With r2SCAN+rVV10, we obtain for AlCl3 adsorbed on bare TiC(100) (coverage 0.82 per nm², intact) a minimum Cl-Ti distance between adsorbate Cl and surface Ti of 2.65 Å, a minimum Al-C distance between adsorbate Al and surface C of 2.00 Å and a largest change in Al-Cl bond length on adsorption of 0.103 Å.
Calculations on Cl2 adsorbed on bare anatase TiO2(101) (coverage 0.86 per nm², intact) with r2SCAN+rVV10 yield a minimum Cl-Ti distance between adsorbate Cl and surface Ti of 2.84 Å and a maximum change in Cl–Cl bond length upon adsorption of 0.002 Å.
With rev-vdW-DF2, we obtain for adsorbed SiBrCl on the silicon-terminated (210) surface of TiSi (indexed with b < c < a) a nearest surface Ti distance from adsorbate Cl of 2.57 Å, a nearest surface Ti distance from adsorbate Si of 2.43 Å, a shortest Si-Si bond length at the adsorbate/surface interface of 2.79 Å, a nearest surface Ti distance from adsorbate Br of 2.73 Å, a d(Cl–Si) in the adsorbate of 2.23 Å and a d(Si–Br) in the adsorbate of 2.43 Å.
Calculations on atomic Cl adsorbed on bare tetragonal SrTiO3(001), TiO2-ended (coverage 0.83 per nm²) with r2SCAN+rVV10 (remark: a self-trapped state could be lower; the gap nearly closes, so it's sensitive to the cell and method; the real surface's reconstruction is left out) yield a minimum Cl-Ti distance between adsorbate Cl and surface Ti of 2.25 Å.
With vdW-DF2, we obtain for HfCp2Cl2 adsorbed on TiN(111), with a full layer of O in the places of the next N (1.08 intact molecules per nm²) (remark: an idealized termination; a bond of the surface opens) a minimum Cl-Ti distance between adsorbate Cl and surface Ti of 2.44 Å.
Calculations on WCl6 adsorbed on the clean C54 TiSi2(001) surface (0.64 intact molecules per nm²) with r2SCAN+rVV10 (remark: the thin slab distorts; the surface is metastable, as it has a lower form; at best metastable, as a reacted form is lower in r2SCAN+rVV10) yield a minimum Cl-Ti distance between adsorbate Cl and surface Ti of 2.38 Å and a largest change in W-Cl bond length on adsorption of 0.351 Å.